DFT results

Calculations on Ni at the (101̄2)[12̄10] symmetric tilt grain boundary of hcp Ru (solute replacing Ru at 3.4 Å from the GB plane, coverage of 1 atom per 0.69 nm²) with r²SCAN (remark: this method missed its lab check) yield a segregation energy from a substitutional site in bulk Ru (negative if bound) of -0.09 eV.